Calculated properties

1. LaAg2SnSe4 in P2/m: r²SCAN+rVV10 plasma energy 3.06 eV, RMS Fermi velocity 7.02 ×10⁵ m/s, ρ0λ product 38.1 ×10⁻¹⁶ Ω m², minimum plasma frequency 2.54 eV, maximum Drude plasma frequency 3.52 eV, electrical resistivity times electron mean free path (ρ·λ) for transport along the best axis 29.8 ×10⁻¹⁶ Ω m²
2. ScAlSi in Pnma: r2SCAN plasma energy 2.94 eV, RMS Fermi velocity 4.39 ×10⁵ m/s, ρ0λ product 27.5 ×10⁻¹⁶ Ω m², minimum plasma frequency 2.39 eV, maximum Drude plasma frequency 3.40 eV, electrical resistivity times electron mean free path (ρ·λ) for transport along the best axis 22.2 ×10⁻¹⁶ Ω m²
3. La3SnS6 in Cmc21: r²SCAN+rVV10 plasma energy 0.99 eV, RMS Fermi velocity 2.82 ×10⁵ m/s, ρ0λ product 156 ×10⁻¹⁶ Ω m², minimum plasma frequency 0.14 eV, maximum Drude plasma frequency 1.69 eV, electrical resistivity times electron mean free path (ρ·λ) for transport along the best axis 53.7 ×10⁻¹⁶ Ω m²
4. Hf2Pd3In in Cmmm: r2SCAN plasma energy 3.88 eV, RMS Fermi velocity 5.00 ×10⁵ m/s, ρ0λ product 17.3 ×10⁻¹⁶ Ω m², minimum plasma frequency 2.56 eV, maximum Drude plasma frequency 5.08 eV, electrical resistivity times electron mean free path (ρ·λ) for transport along the best axis 11.4 ×10⁻¹⁶ Ω m²
5. Ca3Pt2Si4 in C2/m: r2SCAN plasma energy 3.89 eV, RMS Fermi velocity 5.53 ×10⁵ m/s, ρ0λ product 19.3 ×10⁻¹⁶ Ω m², minimum plasma frequency 2.64 eV, maximum Drude plasma frequency 5.16 eV, electrical resistivity times electron mean free path (ρ·λ) for transport along the best axis 11.5 ×10⁻¹⁶ Ω m²
6. La3Ni2Ga3 in C2/m: r2SCAN plasma energy 2.21 eV, RMS Fermi velocity 2.49 ×10⁵ m/s, ρ0λ product 27.9 ×10⁻¹⁶ Ω m², minimum plasma frequency 2.01 eV, maximum Drude plasma frequency 2.33 eV, electrical resistivity times electron mean free path (ρ·λ) for transport along the best axis 26.1 ×10⁻¹⁶ Ω m²
7. CaCo2GeAs in I4mm: r2SCAN plasma energy 3.08 eV, RMS Fermi velocity 3.49 ×10⁵ m/s, ρ0λ product 19.2 ×10⁻¹⁶ Ω m², minimum plasma frequency 2.95 eV, maximum Drude plasma frequency 3.32 eV, electrical resistivity times electron mean free path (ρ·λ) for transport along the best axis 18.2 ×10⁻¹⁶ Ω m²
8. Ba4Ag3 in R-3m: r2SCAN plasma energy 2.75 eV, RMS Fermi velocity 3.51 ×10⁵ m/s, ρ0λ product 24.4 ×10⁻¹⁶ Ω m², minimum plasma frequency 2.72 eV, maximum Drude plasma frequency 2.77 eV, electrical resistivity times electron mean free path (ρ·λ) for transport along the best axis 24.1 ×10⁻¹⁶ Ω m²
9. Sr3Pd2Ag9 in Immm: r2SCAN plasma energy 4.60 eV, RMS Fermi velocity 7.20 ×10⁵ m/s, ρ0λ product 17.8 ×10⁻¹⁶ Ω m², minimum plasma frequency 4.33 eV, maximum Drude plasma frequency 4.90 eV, electrical resistivity times electron mean free path (ρ·λ) for transport along the best axis 16.0 ×10⁻¹⁶ Ω m²
10. Mn2Ni9Zn in P4/mmm: r2SCAN plasma energy 4.88 eV, RMS Fermi velocity 4.25 ×10⁵ m/s, ρ0λ product 10.2 ×10⁻¹⁶ Ω m², minimum plasma frequency 4.56 eV, maximum Drude plasma frequency 5.04 eV, electrical resistivity times electron mean free path (ρ·λ) for transport along the best axis 9.24 ×10⁻¹⁶ Ω m²
11. ThPd5Cu2 in I4/mmm: r2SCAN plasma energy 2.54 eV, RMS Fermi velocity 4.24 ×10⁵ m/s, ρ0λ product 39.5 ×10⁻¹⁶ Ω m², minimum plasma frequency 2.41 eV, maximum Drude plasma frequency 2.79 eV, electrical resistivity times electron mean free path (ρ·λ) for transport along the best axis 33.6 ×10⁻¹⁶ Ω m²
12. HfTi2Mo in P4/mmm: r2SCAN plasma energy 4.87 eV, RMS Fermi velocity 3.23 ×10⁵ m/s, ρ0λ product 7.10 ×10⁻¹⁶ Ω m², minimum plasma frequency 3.90 eV, maximum Drude plasma frequency 5.29 eV, electrical resistivity times electron mean free path (ρ·λ) for transport along the best axis 5.91 ×10⁻¹⁶ Ω m²
13. Mg6CoIn2 in P-62m: r2SCAN plasma energy 3.93 eV, RMS Fermi velocity 5.86 ×10⁵ m/s, ρ0λ product 20.3 ×10⁻¹⁶ Ω m², minimum plasma frequency 3.79 eV, maximum Drude plasma frequency 4.18 eV, electrical resistivity times electron mean free path (ρ·λ) for transport along the best axis 18.7 ×10⁻¹⁶ Ω m²
14. Sc2Ag2C in R-3m: r2SCAN plasma energy 3.06 eV, RMS Fermi velocity 3.86 ×10⁵ m/s, ρ0λ product 21.8 ×10⁻¹⁶ Ω m², minimum plasma frequency 2.03 eV, maximum Drude plasma frequency 3.46 eV, electrical resistivity times electron mean free path (ρ·λ) for transport along the best axis 17.2 ×10⁻¹⁶ Ω m²
15. ZrAuAl2 in Cmcm: r2SCAN plasma energy 3.75 eV, RMS Fermi velocity 4.04 ×10⁵ m/s, ρ0λ product 15.9 ×10⁻¹⁶ Ω m², minimum plasma frequency 3.46 eV, maximum Drude plasma frequency 4.06 eV, electrical resistivity times electron mean free path (ρ·λ) for transport along the best axis 13.2 ×10⁻¹⁶ Ω m²
16. MnCo4 in I4/m: r2SCAN plasma energy 5.85 eV, RMS Fermi velocity 4.75 ×10⁵ m/s, ρ0λ product 9.09 ×10⁻¹⁶ Ω m², minimum plasma frequency 5.53 eV, maximum Drude plasma frequency 6.45 eV, electrical resistivity times electron mean free path (ρ·λ) for transport along the best axis 6.15 ×10⁻¹⁶ Ω m²
17. NbCuGa in I4/mmm: r2SCAN plasma energy 3.81 eV, RMS Fermi velocity 4.49 ×10⁵ m/s, ρ0λ product 15.9 ×10⁻¹⁶ Ω m², minimum plasma frequency 3.74 eV, maximum Drude plasma frequency 3.85 eV, electrical resistivity times electron mean free path (ρ·λ) for transport along the best axis 15.3 ×10⁻¹⁶ Ω m²
18. MoCrGaC in P-6m2: r2SCAN plasma energy 3.05 eV, RMS Fermi velocity 3.50 ×10⁵ m/s, ρ0λ product 20.0 ×10⁻¹⁶ Ω m², minimum plasma frequency 1.72 eV, maximum Drude plasma frequency 3.54 eV, electrical resistivity times electron mean free path (ρ·λ) for transport along the best axis 15.4 ×10⁻¹⁶ Ω m²
19. Zr2Zn3Al3 in Pmmm: r2SCAN plasma energy 5.04 eV, RMS Fermi velocity 7.66 ×10⁵ m/s, ρ0λ product 15.9 ×10⁻¹⁶ Ω m², minimum plasma frequency 4.74 eV, maximum Drude plasma frequency 5.18 eV, electrical resistivity times electron mean free path (ρ·λ) for transport along the best axis 14.8 ×10⁻¹⁶ Ω m²
20. SrAu9Zn2 in I41/amd: r2SCAN plasma energy 4.49 eV, RMS Fermi velocity 6.79 ×10⁵ m/s, ρ0λ product 18.1 ×10⁻¹⁶ Ω m², minimum plasma frequency 4.28 eV, maximum Drude plasma frequency 4.89 eV, electrical resistivity times electron mean free path (ρ·λ) for transport along the best axis 16.1 ×10⁻¹⁶ Ω m²
21. TiNbS4 in C2/m: r²SCAN+rVV10 plasma energy 3.42 eV, RMS Fermi velocity 4.74 ×10⁵ m/s, ρ0λ product 20.4 ×10⁻¹⁶ Ω m², minimum plasma frequency 1.36 eV, maximum Drude plasma frequency 4.33 eV, electrical resistivity times electron mean free path (ρ·λ) for transport along the best axis 13.1 ×10⁻¹⁶ Ω m²
22. Ta2Nb8Rh in C2/m: r2SCAN plasma energy 4.88 eV, RMS Fermi velocity 4.07 ×10⁵ m/s, ρ0λ product 9.15 ×10⁻¹⁶ Ω m², minimum plasma frequency 4.54 eV, maximum Drude plasma frequency 5.31 eV, electrical resistivity times electron mean free path (ρ·λ) for transport along the best axis 7.90 ×10⁻¹⁶ Ω m²
23. ScNiGa3 in Pnma: r2SCAN plasma energy 3.58 eV, RMS Fermi velocity 4.46 ×10⁵ m/s, ρ0λ product 17.9 ×10⁻¹⁶ Ω m², minimum plasma frequency 2.33 eV, maximum Drude plasma frequency 4.94 eV, electrical resistivity times electron mean free path (ρ·λ) for transport along the best axis 9.79 ×10⁻¹⁶ Ω m²
24. ordered Zr3In0.5Al0.5 in Pm-3: r2SCAN plasma energy 3.44 eV, RMS Fermi velocity 2.87 ×10⁵ m/s, ρ0λ product 14.2 ×10⁻¹⁶ Ω m²
25. Sc2MgPd2 in P4/mbm: r2SCAN plasma energy 3.94 eV, RMS Fermi velocity 3.89 ×10⁵ m/s, ρ0λ product 14.2 ×10⁻¹⁶ Ω m², minimum plasma frequency 2.64 eV, maximum Drude plasma frequency 4.46 eV, electrical resistivity times electron mean free path (ρ·λ) for transport along the best axis 11.8 ×10⁻¹⁶ Ω m²
26. La3YIr2 in C2/m: r2SCAN plasma energy 2.28 eV, RMS Fermi velocity 2.85 ×10⁵ m/s, ρ0λ product 29.0 ×10⁻¹⁶ Ω m², minimum plasma frequency 1.96 eV, maximum Drude plasma frequency 2.46 eV, electrical resistivity times electron mean free path (ρ·λ) for transport along the best axis 25.6 ×10⁻¹⁶ Ω m²
27. Sr2GdO4 in Pbam: r2SCAN plasma energy 0.88 eV, RMS Fermi velocity 1.30 ×10⁵ m/s, ρ0λ product 93.4 ×10⁻¹⁶ Ω m², minimum plasma frequency 0.57 eV, maximum Drude plasma frequency 1.23 eV, electrical resistivity times electron mean free path (ρ·λ) for transport along the best axis 50.9 ×10⁻¹⁶ Ω m²
28. LaNiAs in I41md: r2SCAN plasma energy 1.84 eV, RMS Fermi velocity 2.16 ×10⁵ m/s, ρ0λ product 34.7 ×10⁻¹⁶ Ω m², minimum plasma frequency 1.35 eV, maximum Drude plasma frequency 2.04 eV, electrical resistivity times electron mean free path (ρ·λ) for transport along the best axis 27.9 ×10⁻¹⁶ Ω m²
29. Sr2PtCu3Ge4 in P-4m2: r2SCAN plasma energy 5.25 eV, RMS Fermi velocity 6.89 ×10⁵ m/s, ρ0λ product 13.1 ×10⁻¹⁶ Ω m², minimum plasma frequency 3.27 eV, maximum Drude plasma frequency 6.00 eV, electrical resistivity times electron mean free path (ρ·λ) for transport along the best axis 10.3 ×10⁻¹⁶ Ω m²
30. Cr5Ta3N4 in P4mm: r2SCAN plasma energy 4.21 eV, RMS Fermi velocity 5.46 ×10⁵ m/s, ρ0λ product 16.4 ×10⁻¹⁶ Ω m², minimum plasma frequency 0.35 eV, maximum Drude plasma frequency 5.15 eV, electrical resistivity times electron mean free path (ρ·λ) for transport along the best axis 11.0 ×10⁻¹⁶ Ω m²
31. Ti2MoAu in P4/mmm: r2SCAN plasma energy 4.36 eV, RMS Fermi velocity 3.84 ×10⁵ m/s, ρ0λ product 10.7 ×10⁻¹⁶ Ω m², minimum plasma frequency 4.02 eV, maximum Drude plasma frequency 4.52 eV, electrical resistivity times electron mean free path (ρ·λ) for transport along the best axis 10.1 ×10⁻¹⁶ Ω m²
32. Y2CuAl3 in P63/mmc: r2SCAN plasma energy 3.79 eV, RMS Fermi velocity 4.62 ×10⁵ m/s, ρ0λ product 16.9 ×10⁻¹⁶ Ω m², minimum plasma frequency 3.77 eV, maximum Drude plasma frequency 3.83 eV, electrical resistivity times electron mean free path (ρ·λ) for transport along the best axis 15.4 ×10⁻¹⁶ Ω m²